r²SCAN+rVV10 with HSE06 band edges run on Cd2ZnTe3 (No. 9), Te on the Cd site, site 4a at 0.0 0.25 0.5, in the growth that favours it most finished: E_form (E_F at midgap) = 1.67 eV
r²SCAN+rVV10 with HSE06 band edges run on Sr2AlGeP (No. 11), Ge on the P site, in the growth that favours it most finished: E_form (E_F at midgap) = 0.89 eV